The (010) surface of Cd5HgS6 (Cm) (6.3 Å film) was studied in DFT-PBE, where its E_surf equals 0.37 J/m2.
A (001)-oriented surface of lithium cobalt arsenide (LiCoAs) (P4/nmm, No. 129) (18.2 Å film) was studied in DFT (LDA) (remark: doubtful: it includes the strain energy of another functional's geometry), where its E_surf equals 0.62 J/m2.
A (100)-oriented surface of Sc-V-Sn compound ScVSn2 (Pmn21, No. 31) (4.2 Å film) was studied in DFT (r2SCAN), where its E_vac − EF equals 4.37 eV.
Within DFT-PBE, a (100)-oriented surface of calcium gallium aluminum antimonide (Ca3GaAl2Sb) (Imm2, No. 44) (8.6 Å film) is found to have a mean nearest-neighbor separation of 2.849 angstrom, a separation of the film's two opposite outermost atomic planes of 7.434 angstrom and a shortest interatomic contact of 2.521 angstrom.
Within DFT-PBEsol, TaNbTiVSe8 (P-1, No. 2) is found to have a mean bond length at the Ta site for 6-fold coordination of 2.552 angstrom.
Within r2SCAN+D3(BJ), the point defect P(O) in CsBe2BO3F2 (R32, No. 155) (1 in 12) is found to have a total spin moment per cell of 1 μ_B and a largest single-site spin moment (m_max) of 0.207 μ_B.
Within DFT-PBEsol, the neutral point defect Zr(Hf) in hafnium zirconium oxide (HfZrO4) (I41/a, No. 88) (24-atom cell) is found to have a mean radial displacement of the defect's first coordination shell (positive outward) of 0.009 angstrom and a greatest distance moved by any host atom of 0.009 angstrom.
A sheet of BiSbTe3 (R3m) (3 layers) was studied in PBE+D3 (remark: doubtful), where its ionization potential equals 4.60 eV.
A (110) film of W (about 11 Å thick) was studied in DFT (LDA), where its electronic density of states near the Fermi level (within about 0.2 eV) equals 0.739 states/eV per atom.
A (001)-oriented surface of tungsten molybdenum carbide (WMoC) (P21212, No. 18) (12.0 Å film) was studied in DFT-PBEsol, where its electronic density of states near the Fermi level (within about 0.2 eV) equals 0.582 states/eV per atom.
Within DFT-PBEsol, WMo5 (P2/m) is found to have a lattice constant a of 2.715 angstrom, a b-axis lattice constant of 4.438 angstrom, a unit-cell edge length c of 7.668 angstrom and a β angle of the conventional unit cell of 90.07 deg.
Within DFT-PBE, In6Sb2AsP3 (P31m, No. 157) is found to have an enthalpy of formation of -0.15 eV/atom.